Computed values

Q: What does RPBE//rev-vdW-DF2 give for the step Si3H8* + Cl* → SiH3SiH2SiH2* + HCl* on Si-terminated NiSi2(111) at a pre-existing Cl coverage of 8.7 per nm² (surface cell area 1.15 nm²) (remark: the surface itself rearranges; the layer rearranges into a higher form than its reference, and a lower one may exist; the barrier may be too high, as the path starts above the reactants' lowest state; only an estimate, as no saddle converged)?
A: The activation barrier from the separately adsorbed reactants is 3.28 eV and the reverse activation barrier from the separately adsorbed products is 2.39 eV.

Q: What does DFT (PBEsol) give for Ca-Ti co-doped wurtzite AlN with 8.33% Ca and 8.33% Ti on the cation sites ((0001) epitaxial film, biaxial strain of -2%, alloy modelled by one Al40Ca4Ti4N48 SQS, spatially uniform P reversal passing through hexagonal BN-like layers) (remark: not checked against measurements)?
A: The switching barrier is 477.6 meV per formula unit, the energy of the reversed state relative to the start, with the dopants left in place is 12.9 meV per formula unit and the spontaneous polarization (half the charge switched along c) is 136.0 μC/cm².

Task: estimate the harmonic transition-state theory on r2SCAN+rVV10//rev-vdW-DF2 result for the reaction HfCp2(NH)Cl* → HfCp2(NH)* + Cl* on Hf/N-terminated HfN(100) (remark: the same calculation in rev-vdW-DF2 missed its lab check on barriers).
Answer: log10 of the forward rate constant in s⁻¹ (200 °C) 11.0, log10 of the forward rate constant in s⁻¹ (300 °C) 11.3 and log10 of the forward rate constant in s⁻¹ (400 °C) 11.4

Q: What does RPBE//r2SCAN+rVV10 give for the ligand transfer F* + AlCl(CH3)2 → CH3* + AlFCl(CH3), which hands CH3 to a top Ti atom (originally bonded to 4 O and 2 F) on fluorinated anatase TiO2(101), with 10.3 F per nm² (1.16 nm² cell) (remark: not checked against measurements; its electronic state is in doubt; the path was followed in a higher electronic state)?
A: The adsorption energy before reaction (negative if bound) is 0.00 eV.